DFT results

We ran HSE06 ΔSCF on r2SCAN+rVV10 geometries on a Cl atom (in Cl3Ti; bonded to Ti) of the adsorbed product of the step TiCl4 → TiCl3* + Cl* on clean β-Ga2O3(010) surface (coverage 0.73 × 10¹⁴ cm⁻²) (remark: not checked against measurements; the surface is metastable, as it has a lower form; the product may have lower forms) and found that its chemical shift ΔEb of the chlorine 2p3/2 binding energy relative to chlorine bonded to titanium in TiCl4 vapour is -0.96 eV.